| Formula | System | Functional | Remark | Result |
|---|---|---|---|---|
| the reaction Al(CH3)2* + TaF5* → Al(CH3)2F* + TaF4* on Al-terminated Al3Ta(110) | - | r2SCAN+rVV10//rev-vdW-DF2 | the same calculation in rev-vdW-DF2 missed its lab check; the top lies below the separated reactants or products | activation energy relative to the separately adsorbed reactants -0.03 eV |
| amorphous Si3N4 with 4.3 NH2 and 4.3 NH per nm² | reaction [C4H11N]* + MoCl5 → [C4H11N]·MoCl5 at a full inhibitor layer of butylamine (bound by BuNH2 → C4H11N*; 1.7 per nm²), 1.16 nm² cell | HSE06-D3(BJ)//r2SCAN+rVV10 | not checked against measurements; its edge-sharing tetrahedra may be unusually reactive; its electronic state is in doubt; one patch of a glass that a learned potential made; the slab has a lower form | reaction energy with the products still adsorbed, referenced to the separated reactants -1.79 eV |